With TM, we obtain for the (101) surface of Ta2NbAl2 (P4/mbm) (12.4 Å film) (remark: doubtful: it includes the strain energy of another functional's geometry) a surface energy of 2.87 J/m2. Calculations on Ta2Ge (I4/mcm) with DFT (r2SCAN) yield a density of states within about 0.4 eV of the Fermi level of 0.557 states/eV per atom.